| formula | symmetry | functional | result |
|---|---|---|---|
| Li2PdO3 | C2/m | r2SCAN | 4d-projected electron count per Pd site in the occupied bands 7.9; centroid of the occupied Pd 4d PDOS (E_VBM = 0) -3.71 eV; 2p-projected electron count per O site in the occupied bands 5.0; centroid of the occupied O 2p PDOS (E_VBM = 0) -2.76 eV |
| Al2 Cs3 F9 | P6_3/mmc | r2SCAN | 5p-projected electron count per Cs site in the occupied bands 5.9; centroid of the occupied Cs 5p PDOS (E_VBM = 0) -4.12 eV; 3p-projected electron count per Al site in the occupied bands 0.5; centroid of the occupied Al 3p PDOS (E_VBM = 0) -2.87 eV; 2p-projected electron count per F site in the occupied bands 5.7; centroid of the occupied F 2p PDOS (E_VBM = 0) -1.33 eV |
| Cu1 Ni5 Sb2 | I4/mmm | r2SCAN | 5p-projected electron count per Sb site in the occupied bands 3.6; occupied Sb 5p band center relative to the Fermi level -5.32 eV |
| Cu1 Sr1 Zn6 | P4/mmm | r2SCAN | 3d-projected electron count per Cu site in the occupied bands 9.8; occupied Cu 3d band center relative to the Fermi level -3.32 eV; 3d-projected electron count per Zn site in the occupied bands 10; occupied Zn 3d band center relative to the Fermi level -7.39 eV |
| ordered Ba0.75Sr0.25Pd2 | R3m | r2SCAN | 5p-projected electron count per Ba site in the occupied bands 5.9; occupied Ba 5p band center relative to the Fermi level -13.97 eV; 4d-projected electron count per Pd site in the occupied bands 9.5; occupied Pd 4d band center relative to the Fermi level -2.77 eV |
| Cu3 Ga2 Pd4 | P-3m1 | r2SCAN | 4d-projected electron count per Pd site in the occupied bands 9.4; occupied Pd 4d band center relative to the Fermi level -3.45 eV; 3d-projected electron count per Cu site in the occupied bands 9.8; occupied Cu 3d band center relative to the Fermi level -2.72 eV; 4s-projected electron count per Ga site in the occupied bands 1.2; occupied Ga 4s band center relative to the Fermi level -7.31 eV |
| C4H8N2O6U | C2/c | r2SCAN+rVV10 | 5f-projected electron count per U site in the occupied bands 2.6; centroid of the occupied U 5f PDOS (E_VBM = 0) -2.43 eV; 2p-projected electron count per C site in the occupied bands 2.5; centroid of the occupied C 2p PDOS (E_VBM = 0) -5.27 eV; 2p-projected electron count per O site in the occupied bands 4.4; centroid of the occupied O 2p PDOS (E_VBM = 0) -3.51 eV |
| Cl6 Ge1 Mg1 Rb2 | Fm-3m | r2SCAN+rVV10 | 4p-projected electron count per Rb site in the occupied bands 6.0; centroid of the occupied Rb 4p PDOS (E_VBM = 0) -9.62 eV; 4s-projected electron count per Ge site in the occupied bands 1.9; centroid of the occupied Ge 4s PDOS (E_VBM = 0) -5.42 eV; 4p-projected electron count per Ge site in the occupied bands 1.5; 3p-projected electron count per Cl site in the occupied bands 5.6 |
| HoNiSn | Pnma | r2SCAN | 5d-projected electron count per Ho site in the occupied bands 2.2; occupied Ho 5d band center relative to the Fermi level -2.41 eV; 3d-projected electron count per Ni site in the occupied bands 8.9; occupied Ni 3d band center relative to the Fermi level -1.72 eV; 5s-projected electron count per Sn site in the occupied bands 1.3; occupied Sn 5s band center relative to the Fermi level -7.92 eV |
| Rh2 Y1 Zn10 | Fmmm | r2SCAN | 4d-projected electron count per Y site in the occupied bands 2.7; occupied Y 4d band center relative to the Fermi level -2.38 eV; 4d-projected electron count per Rh site in the occupied bands 8.7; occupied Rh 4d band center relative to the Fermi level -2.45 eV; 3d-projected electron count per Zn site in the occupied bands 10; occupied Zn 3d band center relative to the Fermi level -7.56 eV |
| Cu1 Ta2 | I4/mmm | r2SCAN | 5d-projected electron count per Ta site in the occupied bands 4.1; occupied Ta 5d band center relative to the Fermi level -2.15 eV; 3d-projected electron count per Cu site in the occupied bands 9.6; occupied Cu 3d band center relative to the Fermi level -3.51 eV |
| Ca1 Mn1 O1 Se1 | Pnma | r2SCAN | 3d-projected electron count per Mn site in the occupied bands 5.3; centroid of the occupied Mn 3d PDOS (E_VBM = 0) -2.14 eV; 2p-projected electron count per O site in the occupied bands 5.3; centroid of the occupied O 2p PDOS (E_VBM = 0) -3.67 eV; 4p-projected electron count per Se site in the occupied bands 5.3; centroid of the occupied Se 4p PDOS (E_VBM = 0) -2.42 eV |
| C1 Nb3 Zn1 | Cmcm | r2SCAN | 4d-projected electron count per Nb site in the occupied bands 4.3; occupied Nb 4d band center relative to the Fermi level -2.34 eV; 3d-projected electron count per Zn site in the occupied bands 9.9; occupied Zn 3d band center relative to the Fermi level -7.13 eV; 2p-projected electron count per C site in the occupied bands 3.2; occupied C 2p band center relative to the Fermi level -4.17 eV |
| Ga1 Mn1 Pt1 Rh1 | I-4m2 | r2SCAN | 3d-projected electron count per Mn site in the occupied bands 5.5; occupied Mn 3d band center relative to the Fermi level -3.29 eV; 4d-projected electron count per Rh site in the occupied bands 8.5; occupied Rh 4d band center relative to the Fermi level -2.70 eV; 5d-projected electron count per Pt site in the occupied bands 9.0; occupied Pt 5d band center relative to the Fermi level -4.06 eV |
| Mn1 Ru3 | Pmmn | r2SCAN | 3d-projected electron count per Mn site in the occupied bands 5.6; occupied Mn 3d band center relative to the Fermi level -2.75 eV; 4d-projected electron count per Ru site in the occupied bands 7.2; occupied Ru 4d band center relative to the Fermi level -3.03 eV |
| Cu3 Ga5 La2 | P-4m2 | r2SCAN | 5d-projected electron count per La site in the occupied bands 2.2; occupied La 5d band center relative to the Fermi level -2.50 eV; 4f-projected electron count per La site in the occupied bands 0.2; occupied La 4f band center relative to the Fermi level -1.75 eV; 3d-projected electron count per Cu site in the occupied bands 9.7; occupied Cu 3d band center relative to the Fermi level -3.22 eV |
| Au1 Sc1 Si1 | Pnma | r2SCAN | 3d-projected electron count per Sc site in the occupied bands 1.9; occupied Sc 3d band center relative to the Fermi level -2.38 eV; 5d-projected electron count per Au site in the occupied bands 9.5; occupied Au 5d band center relative to the Fermi level -5.91 eV; 3p-projected electron count per Si site in the occupied bands 3.4; occupied Si 3p band center relative to the Fermi level -3.57 eV |
| Nb3 O24 Y11 | P1 | r2SCAN | 4d-projected electron count per Y site in the occupied bands 1.2; centroid of the occupied Y 4d PDOS (E_VBM = 0) -2.25 eV; 4d-projected electron count per Nb site in the occupied bands 2.5; centroid of the occupied Nb 4d PDOS (E_VBM = 0) -3.57 eV; 2p-projected electron count per O site in the occupied bands 4.9; centroid of the occupied O 2p PDOS (E_VBM = 0) -1.77 eV |
| Ag1 Rh5 Y6 | Immm | r2SCAN | 4d-projected electron count per Y site in the occupied bands 2.0; occupied Y 4d band center relative to the Fermi level -2.42 eV; 4d-projected electron count per Rh site in the occupied bands 8.4; occupied Rh 4d band center relative to the Fermi level -2.42 eV; 4d-projected electron count per Ag site in the occupied bands 9.7; occupied Ag 4d band center relative to the Fermi level -5.61 eV |
| AgSnNb2S4 | P-3m1 | r2SCAN | 4d-projected electron count per Ag site in the occupied bands 9.8; occupied Ag 4d band center relative to the Fermi level -4.79 eV; 5s-projected electron count per Sn site in the occupied bands 1.7; occupied Sn 5s band center relative to the Fermi level -6.58 eV; 5p-projected electron count per Sn site in the occupied bands 2.1; occupied Sn 5p band center relative to the Fermi level -3.55 eV |
| gillespite-type BaCrSi4O10 | - | r2SCAN+U | 5p-projected electron count per Ba site in the occupied bands 5.9; centroid of the occupied Ba 5p PDOS (E_VBM = 0) -11.95 eV; 3d-projected electron count per Cr site in the occupied bands 4.4; centroid of the occupied Cr 3d PDOS (E_VBM = 0) -0.83 eV; 3p-projected electron count per Si site in the occupied bands 0.9; centroid of the occupied Si 3p PDOS (E_VBM = 0) -6.76 eV |
| AmOBr | P4/nmm | r2SCAN | 6d-projected electron count per Am site in the occupied bands 1.2; occupied Am 6d band center relative to the Fermi level -4.13 eV; 5f-projected electron count per Am site in the occupied bands 6.2; occupied Am 5f band center relative to the Fermi level -0.86 eV; 2p-projected electron count per O site in the occupied bands 4.7; occupied O 2p band center relative to the Fermi level -3.90 eV |
| Ag1 Hg1 S1 | C2/m | r2SCAN+rVV10 | 4d-projected electron count per Ag site in the occupied bands 9.8; centroid of the occupied Ag 4d PDOS (E_VBM = 0) -3.79 eV; 5d-projected electron count per Hg site in the occupied bands 9.9; centroid of the occupied Hg 5d PDOS (E_VBM = 0) -6.55 eV; 3p-projected electron count per S site in the occupied bands 5.0; centroid of the occupied S 3p PDOS (E_VBM = 0) -2.82 eV |
| Cs1 O4 P1 Zn1 | Pnma | r2SCAN | 2p-projected electron count per O site in the occupied bands 5.2; centroid of the occupied O 2p PDOS (E_VBM = 0) -2.59 eV |
| Ba3 Mo1 O9 Ti2 | C2/m | r2SCAN+U | 2p-projected electron count per O site in the occupied bands 5.1; centroid of the occupied O 2p PDOS (E_VBM = 0) -3.30 eV |
| Pt3Zn2Al | P-3m1 | r2SCAN | 5d-projected electron count per Pt site in the occupied bands 9.2; occupied Pt 5d band center relative to the Fermi level -3.85 eV; 3d-projected electron count per Zn site in the occupied bands 10; occupied Zn 3d band center relative to the Fermi level -7.74 eV; 3p-projected electron count per Al site in the occupied bands 2.5; occupied Al 3p band center relative to the Fermi level -4.93 eV |
| F12 Na1 Rb4 Zn3 | Im-3m | r2SCAN | 4p-projected electron count per Rb site in the occupied bands 6.0; occupied Rb 4p band center relative to the Fermi level -7.32 eV; 3d-projected electron count per Zn site in the occupied bands 9.8; occupied Zn 3d band center relative to the Fermi level -3.86 eV; 2p-projected electron count per F site in the occupied bands 5.8; occupied F 2p band center relative to the Fermi level -2.01 eV |
| Ga4 Ni3 Rh1 Y2 | P-4m2 | r2SCAN | 4s-projected electron count per Ga site in the occupied bands 1.2; occupied Ga 4s band center relative to the Fermi level -6.87 eV; 4p-projected electron count per Ga site in the occupied bands 2.4; occupied Ga 4p band center relative to the Fermi level -2.99 eV |
| Ba1 F6 Rh1 | R-3m | r2SCAN | 5p-projected electron count per Ba site in the occupied bands 6.0; centroid of the occupied Ba 5p PDOS (E_VBM = 0) -10.37 eV; 4d-projected electron count per Rh site in the occupied bands 6.6; centroid of the occupied Rh 4d PDOS (E_VBM = 0) -3.35 eV; 2p-projected electron count per F site in the occupied bands 5.6; centroid of the occupied F 2p PDOS (E_VBM = 0) -3.67 eV |
| C10H10O5Pb | P-1 | r2SCAN+rVV10 | 6s-projected electron count per Pb site in the occupied bands 1.9; centroid of the occupied Pb 6s PDOS (E_VBM = 0) -5.24 eV; 6p-projected electron count per Pb site in the occupied bands 0.9; centroid of the occupied Pb 6p PDOS (E_VBM = 0) -3.71 eV; 1s-projected electron count per H site in the occupied bands 0.6; centroid of the occupied H 1s PDOS (E_VBM = 0) -5.49 eV |
| F8 Np1 Rb2 | I4/mmm | r2SCAN+U | 2p-projected electron count per F site in the occupied bands 5.4; centroid of the occupied F 2p PDOS (E_VBM = 0) -2.23 eV |
| Cd1 H1 K2 Sb1 | P2_1/m | r2SCAN+rVV10 | 5p-projected electron count per Sb site in the occupied bands 4.7; centroid of the occupied Sb 5p PDOS (E_VBM = 0) -1.22 eV; 1s-projected electron count per H site in the occupied bands 1.6; centroid of the occupied H 1s PDOS (E_VBM = 0) -3.32 eV |